Calculated properties

TaIrGe (Pnma) was studied in r²SCAN, where its density equals 15.98 g/cm³, its energy above competing phases equals 212 meV/atom, its cohesive energy equals 6.78 eV/atom and its states at Fermi level equals 0.18 per eV per atom.